First-principles data

## Ta3Mo in Fm-3m, neutral Ta vacancy (next to 4 Mo and 4 Ta), 32-atom cell, Ta-rich
SevenNet-0 (machine-learned potential) results
ΔEf: 2.40 eV

## Cu3Pd3Au6In4 in Fmmm, No. 69
r²SCAN results
remark: doubtful: the cell and its end members may not have kept one structure
energy relative to the composition-weighted average of Pd3Au3In2 and Cu3Au3In2 in their Pmmm forms: -0.929 meV per atom

## MnP-type palladium monosilicide, titanium on the palladium site, 1 in every 16 substituted
HSE06 results
electronic density of states near the Fermi level (within about 0.4 eV): 0.262 states/eV per atom

## Au4In2Sb in R-3m, No. 166, (11-20)-oriented surface, film thickness 5.4 Å
HSE06 results
remark: doubtful
electronic density of states near the Fermi level (within about 0.2 eV): 0.295 states/eV per atom

## Pd5Sn in Cmme, No. 67, (110)-oriented surface, film thickness 4.5 Å
HSE06 results
electronic density of states near the Fermi level (within about 0.2 eV): 0.501 states/eV per atom

## Ir3CoSi2 in Pmc2_1, No. 26, (110)-oriented surface, film thickness 3.5 Å
r²SCAN results
net magnetization: 0.49 μB/atom

## zinc orthovanadate in Cmce, No. 64, arsenic on the zinc site (site 1 of 2), 1 in every 6 substituted
r²SCAN results
net magnetic moment of the simulation cell (spin only): 1 μ_B
largest local magnetic moment (spin contribution): 0.746 μ_B

## Sr2Pd4Sn3As in P-4m2, No. 115, neutral tin antisite on the palladium site (site 2 of 3), supercell size: 30 atoms, reference: pure elements
optPBE-vdW results
remark: doubtful: it includes the strain energy of another functional's geometry
ΔEf: 1.07 eV

## Hf2SSe3 in Pmn2_1, No. 31, ultrathin sheet, 1 ML
HISS results
E_vac − E_CBM: 4.87 eV

## KNaO in Cmmm, No. 65
PBEsol+D3(BJ) results
remark: doubtful: it includes the strain energy of another functional's geometry
energy relative to the composition-weighted average of K2O and Na2O in their P42/mnm forms: 11.66 meV per atom

## Sr3CaAl8 in R3m, No. 160
vdW-DF-cx results
electronic density of states near the Fermi level (within about 0.4 eV): 0.548 states/eV per atom

## Hf3NbCN2 in Imm2, (100) surface, 11.1 Å film
optB88-vdW results
remark: doubtful: it includes the strain energy of another functional's geometry
specific surface energy: 1.94 J/m²

## ZnAl3, thin film exposing the (110) face, ~8 Å slab cut parallel to {100} of the cubic parent structure, with Ga occupying the outermost Al sites
PBEsol results
mean distance to the closest neighbouring atom: 2.761 Å
thickness t measured between outermost atomic centres: 6.232 Å
distance from a substituent to the closest unsubstituted atom of the slab: 2.737 Å

## LaSc2Ni in P4/mmm, No. 123, cobalt on the nickel site, 1 in every 8 substituted
r²SCAN results
electronic density of states near the Fermi level (within about 0.4 eV): 1.043 states/eV per atom

## Hf4ZnN3 in P6_3/mmc, No. 194, carbon on the nitrogen site (site 2 of 2), 1 in every 18 substituted
r²SCAN results
electronic density of states near the Fermi level (within about 0.4 eV): 0.328 states/eV per atom

## BaSrAu4 in Immm, No. 71, (100)-oriented surface, film thickness 4.7 Å
r²SCAN results
remark: doubtful
WF: 3.61 eV